DFT results

compound	space group	system	theory	adsorption energy of intact H2O (r²SCAN) [eV]
Pt3Si	Pnma	(011) surface	r2SCAN	-0.48